r²SCAN+rVV10 run on Si(100)-(2×1) surface with every surface dimer terminated by one H per atom, etch step (*Si)2(*SiH)SiH + H(g) → (*Si)(*SiH)SiH2 + *Si• (H• breaking the Si-Si back bond), 1.18 nm² supercell finished: length of the new Si-H bond in the product = 1.50 Å